gas-phase dissociation C6H5Br → Ph + Br, parent molecule: bromobenzene by B2GP-PLYP-D3(BJ)//ωB97X-D3(BJ) (remark: not checked against measurements) -> bond dissociation energy (BDE) at 0 K 3.50 eV